Calculated properties

According to the Bethe-Salpeter equation (on r²SCAN's bands, from HSE06's gap), CsH (space group Pm3̄m, #221) (gap: HSE06) has a first bright exciton energy (based on the HSE06 gap) of 3.28 eV. According to the Bethe-Salpeter equation (on r²SCAN's bands, from HSE06's gap), Hg3Ge3Si5O17 (space group P1) (gap: HSE06) has a first bright exciton energy (based on the HSE06 gap) of 2.38 eV. According to the Bethe-Salpeter equation (on r²SCAN's bands, from HSE06's gap), Sc₂(CN₂)₃ (space group C2/m, #12) (gap: HSE06) has a first bright exciton energy (based on the HSE06 gap) of 3.52 eV. At the the Bethe-Salpeter equation (on r²SCAN's bands, from HSE06's gap) level, KInCl₄ (space group I4₁/a, #88) (gap: HSE06) shows a first bright exciton energy (based on the HSE06 gap) of 3.53 eV.